Simulation summary

Compound	Symmetry	System	Theory	Remark	Result
Fe3Co6Ge3O16	P1	-	DFT (r2SCAN)	-	formation energy -1.5 eV per atom
Er2MgTe4 (erbium magnesium telluride)	Fd-3m	-	DFT (PBE)	-	volume 35 Å³ per atom
K4MgCr2F11 (potassium magnesium chromium fluoride)	C2/c	-	hybrid DFT (HSE06)	-	volume 15 Å³ per atom
La2CuFeO6 (lanthanum copper iron oxide)	P21/c	element: Cu	PBEsol+U+V (U and V by linear response)	-	largest moment of an atom by PBEsol+U+V 3.78 μB
TaW3Si8 (tantalum tungsten silicide)	P4/mmm	-	DFT (r2SCAN)	-	volume 14 Å³ per atom
Na2SiN2	Ibam	-	r2SCAN+rVV10	-	shear modulus 38 GPa; Young's modulus 98 GPa
Pd3TeSe5	P21	-	hybrid DFT (HSE06)	-	calculated band gap 0.9 eV
Tb2Mg	I4/mmm	-	DFT (PBE)	4f moments left out	largest atomic moment 0.09 μB; magnetisation 0.04 T; size of the spin polarisation at Fermi level 4 %; lead of parallel spins over the best other order 1 meV per magnetic atom
Pd2I5Br	P-1	-	hybrid DFT (HSE06)	-	calculated least direct gap 0.34 eV
LuNi2B2C	I4/mmm	-	DFT (r2SCAN)	-	bulk modulus 204 GPa
Cs2BiTaO6	Fm-3m	-	hybrid DFT (HSE06)	-	calculated band gap 1.1 eV
TlCu2O2 (thallium copper oxide)	Imma	-	DFT (r2SCAN)	-	calculated least direct gap 1.06 eV